DFT results

Task: estimate the HSE06 on r2SCAN geometries result for an O atom (bonded to 2 In and 1 Ga at 1.82 to 2.34 Å) in amorphous InGaO_x (In/Ga = 1/1) (pristine structure from quench run 6) (remark: such values missed their lab check; a learned potential made the glass).
Answer: ¹⁷O quadrupole coupling C_Q (eQV_zz/h) 3.85 MHz

Task: estimate the optB88-vdW//rev-vdW-DF2 result for CH3O adsorbed on Rh(211) precovered with 1.7 acac per nm² (1.78 nm² cell, acac: acetylacetonate) (remark: the same calculation in rev-vdW-DF2 missed its lab check on clean surfaces).
Answer: ΔEf (vs. CH4(g), H2O(g), H2(g)) 0.29 eV

Task: estimate the ωB97X-D3(BJ) result for gaseous Pt(OH)(acac) (name: (acetylacetonato)(hydroxo)platinum).
Answer: distance from the Pt centre to the nearest ligand O atom 1.918 Å, largest Pt–O separation between centre and ligand 2.018 Å, smallest oxygen–platinum–oxygen angle 92 deg and largest O–Pt–O bond angle 163 deg

Q: What does r2SCAN on r2SCAN+rVV10 geometries give for the adsorbed product of the step MeOH → OMe* + H* (MeOH dissociates at a bond to H) on bare GaAs(110) (coverage 0.74 per nm²) (remark: the product may have lower forms)?
A: The vacuum level with the adsorbate relative to that of the adsorbate-free surface is -0.12 eV.

Task: estimate the RPBE//r2SCAN+rVV10 result for the reaction O-H* + Si2Cl6 → O-Si(SiCl3)Cl2* + HCl (first ligand exchange; SiCl3 = trichlorosilyl) on chlorinated α-Al2O3(0001) (5.1 nm⁻² terminal Cl, 5.1 nm⁻² bridging OH) (1.37 nm² supercell) (remark: not checked against measurements).
Answer: initial-state adsorption energy ΔE_ads (negative if energetically favourable) 0.30 eV, energy of the separated products relative to the separated reactants 3.06 eV, energy change on going from infinitely separated reactants to surface-bound products, before any desorb 3.56 eV and desorption energy E_des of the gaseous product -0.50 eV

Task: estimate the PBEsol on HSE06 geometries result for Tc incorporated on the Sn sublattice in tetragonal rutile SnO2 (charge +1, spin 1, about C2h symmetry, nucleus: O with 1 Tc at 1.99 Å and 2 Sn at 2.09 to 2.10 Å, 1.99 Å from the atom with the most spin, mean of 2 alike).
Answer: ¹⁷O isotropic hyperfine coupling constant -1.21 MHz, ¹⁷O anisotropic HFCC A_aniso (A∥ = A_iso + 2A_aniso) -4.36 MHz, ¹⁷O quadrupole coupling constant 5.35 MHz and N↑ − N↓ in the atom's Voronoi cell 0.095 electrons

Q: What does HSE give for Os incorporated on the Ga sublattice in hexagonal GaN (charge +3, spin 1, about C3v symmetry, nucleus: Ga with 4 N at 1.93 to 2.00 Å, 5.18 Å from the atom with the most spin)?
A: The e²qQ/h for ⁶⁹Ga is 17.4 MHz, the η is 0.00 and the N↑ − N↓ in the atom's Voronoi cell is 0.000 electrons.

Task: estimate the r2SCAN with half a core hole result for an O atom (of a hydroxyl; neighbours Zn at 2.05 Å (which has 4 O), Zn at 2.12 Å (4 O), In at 2.25 Å (6 O); H at 0.971 Å; 0.97 Å from the defect) at interstitial H (charge +1; as a hydroxyl; nearest metals Zn at 2.4 Å, Zn at 2.5 Å, In at 2.7 Å, In at 2.7 Å and Zn at 3.0 Å) in amorphous InZnO_x (In/Zn = 1/2) (remark: such values missed their lab check; a learned potential made the glass).
Answer: shift in the O K-edge absorption threshold with respect to the same atom without the defect 2.59 eV and change in oxygen K-edge X-ray absorption centroid energy from that of the same atom without the defect 1.29 eV

Q: What does HSE give for near-interface O interstitial in Si4O5N2/Si(001) (2.3 Å into the Si from interface 1, bonded to 2 Si at charge 0, Fermi level at the VBM of Si, against O2 molecules) (remark: one site in one model; not checked against measurements)?
A: The formation energy (q = 0) is -3.11 eV.

Q: What does RPBE-D3//r2SCAN+rVV10 give for GaEt3 adsorbed on Si(111), with one Cl on each top Si atom (intact molecule, surface coverage 0.87 nm^-2) (remark: not checked against measurements)?
A: The adsorption energy, negative when adsorption is favourable is -0.48 eV.

Q: What does harmonic transition-state theory on RPBE//rev-vdW-DF2 give for dissociation of adsorbed CH2NCCH into adsorbed CHCN and CH2 on the (101) surface of θ-CuAl2, Al/Cu-terminated?
A: The log10(kf/s⁻¹) at 200 °C is 3.8, the log10(kf/s⁻¹) at 300 °C is 5.5, the log10(kf/s⁻¹) at 400 °C is 6.8, the log10 of the reverse rate coefficient in s⁻¹ per surface site at 300 °C, for unit coverages of the reacting species is -0.7 and the log10 of the reactive sticking coefficient at 300 °C is -0.1.

Q: What does r2SCAN+rVV10 give for the band of the antisymmetric deformation of CH3 bonded to N (8 modes per cell) at the reacting site after the step Hf-O-H* + SiH(NMe2)3 → Hf-O-SiH(NMe2)2* + HNMe2 (earlier: HfCl4 binds at O-H and loses Cl as HCl, then H2O replaces the grafted group's Cl with OH, releasing HCl (three times)) on low-cristobalite SiO2(101) (single-silanol coverage: 4.9 nm⁻²) (cell area 1.6 nm²) (remark: such values missed their lab check in r2SCAN+rVV10; the product may have lower forms)?
A: The harmonic frequency ω of the band's lowest-frequency mode is 1464 1/cm and the highest harmonic frequency in the band is 1519 1/cm.

Task: estimate the rev-vdW-DF2 result for the step SiHCl3* → SiCl3* + H* on Cl-precovered CsCl-type RuSi(110) (Ru/Si termination, 7.2 Cl nm⁻²) (surface cell area 0.97 nm²) (remark: the layer rearranges into a higher form than its reference, and a lower one may exist; a lower path may have been missed; DFT didn't follow the whole path).
Answer: Si–H distance in the transition state, breaking bond 2.13 Å, ν‡ (magnitude of the imaginary frequency, fixed slab) 209 1/cm, net charge on the adsorbate at the saddle point (Bader partitioning) -0.14 e and ZPE correction to the forward barrier -0.08 eV

Q: What does ωB97M-V/SMD//B3LYP-D4 with no outer waters give for In(C3H4N2)2(OH)(H2O)3²⁺ (aq) (octahedral, singlet, ligand bound by 2 ring N, protonated at ring N ×2; ligand, in any protonation state: pyrazole)?
A: The In IAO atomic charge is 1.57 e, the mean intrinsic atomic orbital charge per pyrazole ligand is 0.26 e, the average H2O ligand charge (IAO) is 0.17 e, the net charge of the coordinated OH group in the intrinsic atomic orbital basis is -0.61 e and the most positive IAO partial charge among the hydrogen atoms is 0.441 e.

Task: estimate the rev-vdW-DF2 result for the reaction SiH3Cl* → SiH2Cl* + H* on Si-terminated TaSi2(10-12) precovered with 7.9 Br per nm² (1.53 nm² cell) (remark: the layer has a lower arrangement that the search missed; the surface itself rearranges; may include a further rebuilding of the surface).
Answer: Si–H distance in the transition state, breaking bond 1.99 Å, ν‡ (magnitude of the imaginary frequency, fixed slab) 146 1/cm, net charge on the adsorbate at the saddle point (Bader partitioning) -0.38 e and ZPE correction to the forward barrier -0.03 eV

Task: estimate the r²SCAN result for Al on Ga's site next to Be on Ga's site in β-Ga2O3 (space group C2/m) (charge -1, on the Ga site with 6 O at 1.94 to 2.07 Å and the Ga site with 4 O at 1.84 to 1.87 Å) (remark: such values missed their lab check, which had only other elements).
Answer: initial-state Ga 2p core-level binding-energy shift relative to the perfect crystal, averaged over 2 atoms 2.6 Å from the defect center -0.42 eV, initial-state Ga 2p core-level binding energy shift relative to the pristine crystal for an atom 2.7 Å from the defect center -0.40 eV, initial-state Ga 2p core-level binding energy shift relative to the pristine crystal for an atom 4.0 Å from the defect center -0.42 eV and initial-state Ga 2p core-level binding energy shift relative to the pristine crystal for an atom 4.1 Å from the defect center -0.22 eV